First-principles data

Task: estimate the r2SCAN's bands fitted to HSE06's (with spin-orbit coupling) result for rhombohedral ordered PbTe0.5Se0.5 (space group No. 166).
Answer: energy gap Eg of the band structure used, at the HSE06+SOC level 0.21 eV

Task: estimate the Boltzmann equation in the hybrid HSE06 result for rhombohedral Gd3InO6 (space group No. 148) (remark: without scattering by spins).
Answer: HSE06 Boltzmann-transport lattice thermal conductivity anisotropy (highest/lowest direction) at 300 K 1.12, min. principal κL (300 K, BTE, HSE06) 9.40 W m-1 K-1 and directionally averaged HSE06 κL at 300 K 10.19 W m-1 K-1

Q: What does r2SCAN+rVV10 give for GaV3O8 (space group Cm) (remark: the magnetic order is undecided)?
A: The maximum on-site magnetic moment is 0.70 μ_B, the spontaneous magnetization is 0.17 T and the lowest energy among non-FM spin configurations, referenced to FM is 1 meV per magnetic atom.

Q: What does DFT-r2SCAN give for hexagonal BeLiSb (space group No. 186)?
A: The crystal density is 4.50 g/cc, the decomposition energy ΔEd (compound minus competing phases) is 15 meV atom⁻¹ and the cohesive energy Ec is 2.97 eV atom⁻¹.